compound; system; theory; remark; result
6-atom Sb cluster on CH3-terminated Si(111), with one CH3 per top-layer Si atom; lowest-energy isomer identified, without surface reaction; HSE06+D3(BJ)//r2SCAN+rVV10; the same calculation in r2SCAN+rVV10 missed its lab check; "binding energy per atom against isolated adatoms (positive if bound) 2.20 eV; binding energy per atom against free atoms (positive if bound) 2.41 eV; energy to split into adsorbed clusters of 4 and 2 atoms 1.61 eV"
6-atom manganese cluster on the (111) surface of copper; lowest-energy isomer identified, without surface reaction; r2SCAN+rVV10; this method missed its lab check; "binding energy per atom against isolated adatoms (positive if bound) 0.25 eV; energy to detach one atom as an isolated adatom 0.45 eV; binding energy per atom against free atoms (positive if bound) 2.95 eV; energy to split into adsorbed clusters of 4 and 2 atoms 0.86 eV; energy to split into adsorbed clusters of 3 and 3 atoms 0.77 eV"
Ag_5 on TiN(111) with the next N plane completely substituted by O; lowest-energy isomer identified, without surface reaction; RPBE; "the same calculation in r2SCAN+rVV10 missed its lab check; a cluster changed between flat and heaped in this method; the flat form may be barely stable, or a saddle; an idealized termination; the flat form isn't level"; "binding energy per atom against isolated adatoms (positive if bound) 0.75 eV; energy to detach one atom as an isolated adatom 1.38 eV; energy per atom relative to the bulk metal 0.74 eV; binding energy per atom against free atoms (positive if bound) 1.28 eV; energy to split into adsorbed clusters of 3 and 2 atoms 1.04 eV"
monolayer MoS2 with an adsorbed Rh_2 cluster; lowest-energy isomer identified, without surface reaction; DFT-PBEsol; the same calculation in r2SCAN+rVV10 missed its lab check; "binding energy per atom against isolated adatoms (positive if bound) 0.38 eV; energy to detach one atom as an isolated adatom 0.76 eV; energy per atom relative to the bulk metal 2.45 eV; binding energy per atom against free atoms (positive if bound) 4.23 eV"
a 5-atom Au cluster on hydroxylated α-Al2O3(0001), with 15.3 bridging OH per nm²; lowest form found, unreacted with the surface; r2SCAN+rVV10; "this method missed its lab check; a larger cell may hold a lower, longer shape"; "binding energy per atom against isolated adatoms (positive if bound) 1.26 eV; energy to detach one atom as an isolated adatom 1.08 eV; energy per atom relative to the bulk metal 1.54 eV; binding energy per atom against free atoms (positive if bound) 2.28 eV; energy to split into adsorbed clusters of 3 and 2 atoms 1.23 eV"
2-atom Ag cluster on Ru(0001), with a full layer of H in fcc hollows; lowest-energy isomer identified, without surface reaction; DFT-PBEsol; the same calculation in r2SCAN+rVV10 missed its lab check; "binding energy per atom against isolated adatoms (positive if bound) 0.13 eV; energy to detach one atom as an isolated adatom 0.26 eV; energy per atom relative to the bulk metal 0.99 eV; binding energy per atom against free atoms (positive if bound) 2.10 eV"
a 6-atom Co cluster on monolayer WSe2; lowest form found, unreacted with the surface; DFT-PBEsol; "the same calculation in r2SCAN+rVV10 missed its lab check; rests on an intact structure that is metastable against reacting with the surface"; "binding energy per atom against isolated adatoms (positive if bound) 0.97 eV; energy to detach one atom as an isolated adatom 2.15 eV; energy per atom relative to the bulk metal 2.15 eV; binding energy per atom against free atoms (positive if bound) 3.67 eV; energy to split into adsorbed clusters of 4 and 2 atoms 1.96 eV; energy to split into adsorbed clusters of 3 and 3 atoms 3.45 eV"
clean distorted cubic TaN(100) surface with an adsorbed Mn_6 cluster; lowest-energy isomer identified, without surface reaction; r2SCAN+rVV10; "this method missed its lab check; a larger cell may hold a lower, longer shape; rests on an intact structure that is metastable against reacting with the surface; the slab's magnetism may be an artefact; a soft, vacancy-free slab, unlike the real crystal"; "binding energy per atom against isolated adatoms (positive if bound) 0.76 eV; energy to detach one atom as an isolated adatom 1.17 eV; binding energy per atom against free atoms (positive if bound) 2.88 eV; energy to split into adsorbed clusters of 4 and 2 atoms 1.25 eV; energy to split into adsorbed clusters of 3 and 3 atoms 0.98 eV"
a 3-atom Ni cluster on α-cristobalite SiO2(101) with 4.9 F per nm²; lowest form found, unreacted with the surface; DFT-PBEsol; "the same calculation in r2SCAN+rVV10 missed its lab check; an atom lies within the surface; includes the cost of raising sunken adatoms to the surface; rests on an intact structure that is metastable against reacting with the surface"; "binding energy per atom against isolated adatoms (positive if bound) 0.90 eV; energy to detach one atom as an isolated adatom 2.20 eV"
Ni_4 cluster on the clean m-HfO2(-111) surface; lowest-energy isomer identified, without surface reaction; HSE06+D3(BJ)//r2SCAN+rVV10; "the same calculation in r2SCAN+rVV10 missed its lab check; rests on an intact structure that is metastable against reacting with the surface"; binding energy per atom against isolated adatoms (positive if bound) 0.79 eV